Computed values

Zn$_4$CdS$_3$Se$_2$ in I-4m2, (100)-oriented surface, film thickness 7.8 Å by r2SCAN meta-GGA -> calculated energy band gap 2.1 eV